delta2-MoN, -2% biaxial strain in the (0001) plane / DFT (PBEsol) / cell parameter a 2.773 Å / length of lattice vector c 5.713 Å / density 9.601 g/cm3 / average nearest-neighbor distance ⟨d_NN⟩ 2.145 Å / smallest first-neighbour distance of nitrogen 2.145 Å / maximum first-shell bond length around nitrogen 2.145 Å [expt.: unstrained MoN (hexagonal): density = 9.2 g/cm³ (298 K)]
tetragonal Ba2F2ClI in P4mm, -0.5% uniaxial strain along [110] / DFT (PBEsol) / cell parameter a 4.395 Å / length of lattice vector c 8.112 Å / density 5.033 g/cm3 / average nearest-neighbor distance ⟨d_NN⟩ 2.864 Å / smallest first-neighbour distance of iodine 3.525 Å / maximum first-shell bond length around iodine 4.564 Å
orthorhombic Al4CuNi2Co in Pmmm, -1.5% uniaxial strain along [001] / DFT (PBEsol) / cell parameter a 2.878 Å / lattice parameter b 5.779 Å / length of lattice vector c 5.696 Å / density 6.096 g/cm3 / average nearest-neighbor distance ⟨d_NN⟩ 2.472 Å / smallest first-neighbour distance of cobalt 2.475 Å
wurtzite AlN in P63mc, -1% uniaxial strain along [0001] / DFT (PBE) / cell parameter a 3.135 Å / length of lattice vector c 4.966 Å / density 3.220 g/cm3 / average nearest-neighbor distance ⟨d_NN⟩ 1.900 Å / smallest first-neighbour distance of aluminum 1.900 Å / maximum first-shell bond length around aluminum 1.906 Å [expt.: unstrained AlN (hexagonal, P63mc): density = 3.26 g/cm³ (theoretical); unstrained AlN (wurtzite, P63mc): a = 3.112, c = 4.981 Å]